r²SCAN gives Co2P in Pnma a density of 7.76 g/cm³. In the lab, it shows a density of 7.546 g/cm³ (x-ray).

GGA-PBE gives GeIrSm in Pnma a formation energy of -0.85 eV per atom.